Mg3Ag2Ga2 in Immm / DFT (r2SCAN) / N_4d(E_F) of Ag in states/(eV·Ag atom) 0.036 / N_4s(E_F) of Ga in states/(eV·Ga atom) 0.063 / N_4p(E_F) of Ga in states/(eV·Ga atom) 0.45